Computed values

formula, space group, system, method, result
Ga3InAlN5, "R3m, rhombohedral", -, PET-OMat-S (machine-learned potential), formation energy per atom -0.17 eV/atom
SiIBr2, "C2/m, monoclinic", at the lattice parameters of GeIBr2, r2SCAN+D3(BJ), calculated band gap Eg 3.72 eV